Simulation summary

| Compound | Symmetry | Case | Theory | Remark | γ_surf [J/m²] |
|---|---|---|---|---|---|
| Ta5Mo4Pt(101) surface | P4/mmm | thickness t = 9.5 Å | optB88-vdW | doubtful: it includes the strain energy of another functional's geometry | 3.2 |
| NiAs-type IrSn(110) surface | P63/mmc | thickness t = 10.4 Å | SOGGA | - | 1.5 |
| TiCo2P2 | P-3m1 | (11-20) surface, 3.6 Å film | PET-OMat-S (machine-learned potential) | - | 1.8 |
| Zr2TiSi2(100) surface | P4/mbm | thickness t = 13.6 Å | GAM | doubtful: it includes the strain energy of another functional's geometry | 2.8 |
| ZrMnPt2(100) surface | I4/mmm | thickness t = 12.0 Å | mBEEF | doubtful: it includes the strain energy of another functional's geometry | 1.8 |
| Al4NP3(11-20) surface | R3m | thickness t = 9.2 Å | MACE-MPA-0+D3(BJ) (machine-learned potential) | - | 0.8 |
| AgCd2AlS4(100) surface | I-42m | thickness t = 11.5 Å | HSE06 | - | 0.6 |
| Sc3AsS2(10-10) surface | P-3m1 | thickness t = 12.9 Å | HSE06 | doubtful: it includes the strain energy of another functional's geometry | 1.2 |
| InGa4P4As(010) surface | Cm | thickness t = 7.9 Å | r²SCAN+SOC | doubtful: it includes the strain energy of another functional's geometry | 0.8 |
| Nb2CN | Imm2 | (100) surface, 7.4 Å film | MACE-MPA-0 (machine-learned potential) | - | 2.1 |
| Ru2PtNiAl4 | P4/mmm | (110) surface, 8.5 Å film | r²SCAN | - | 2.0 |
| CuGa2Te4 | I-42m | (101) surface, 15.5 Å film | r²SCAN | - | 0.4 |
| CaLaYAg | P4mm | (110) surface, 5.1 Å film | HSE06 | doubtful: it includes the strain energy of another functional's geometry | 0.7 |
| TiMnIrZn(110) surface | F-43m | thickness t = 4.2 Å | r²SCAN+rVV10 | doubtful | 2.0 |
| CrMnIrSi(110) surface | F-43m | thickness t = 8.2 Å | GGA-PBEsol | doubtful | 2.4 |
| silver orthosilicate(001) surface | P42/n | thickness t = 9.3 Å | r²SCAN | - | 0.7 |
| Mg2Zn3Se4Te | R3m | (11-20) surface, 6.2 Å film | SevenNet-l3i5 (machine-learned potential) | - | 0.3 |
| InGa4AsSb4(010) surface | Cm | thickness t = 6.5 Å | r²SCAN | - | 0.5 |
| Mg2Pd3Sn2(11-20) surface | R3m | thickness t = 6.7 Å | r²SCAN | - | 1.0 |
| CaPtGa(11-20) surface | P-6m2 | thickness t = 4.3 Å | HSE06 | doubtful: it includes the strain energy of another functional's geometry | 0.9 |
| VRuCoGa(110) surface | P4mm | thickness t = 6.3 Å | GGA-PBEsol | - | 2.0 |
| Co2PtNi8(100) surface | C2/m | thickness t = 12.3 Å | SevenNet-l3i5 (machine-learned potential) | - | 2.6 |
| BaY2NiO5 | Immm | (100) surface, 5.6 Å film | HISS | not the ground state; doubtful: it includes the strain energy of another functional's geometry | 1.5 |
| La8AgCu2(110) surface | C2/m | thickness t = 14.9 Å | r²SCAN | - | 0.9 |
| TiB | Pnma | (110) surface, 8.1 Å film | r²SCAN+rVV10 | doubtful: it includes the strain energy of another functional's geometry | 3.5 |
| Mg2SSe | I-42d | (110) surface, 6.1 Å film | rSCAN | doubtful: it includes the strain energy of another functional's geometry | 0.6 |
| Ti4IrCu | P4/mmm | (110) surface, 8.5 Å film | HSE06 | doubtful: it includes the strain energy of another functional's geometry | 2.3 |
| NaLi2CrO4 | I-42m | (100) surface, 12.5 Å film | PET-OMat-S (machine-learned potential) | - | 0.7 |
| TiNb2C2(110) surface | C2/c | thickness t = 17.8 Å | SG4 | doubtful: it includes the strain energy of another functional's geometry | 3.5 |
| silver indium sulfide(100) surface | Pmn21 | thickness t = 6.2 Å | PET-OMat-S (machine-learned potential) | - | 0.3 |
| SrZnCl4(001) surface | I41/a | thickness t = 7.1 Å | r²SCAN | - | 0.2 |
| millerite (nickel(II) sulfide) | - | (11-20)-oriented surface, thickness t = 18.8 Å | r²SCAN | - | 0.7 |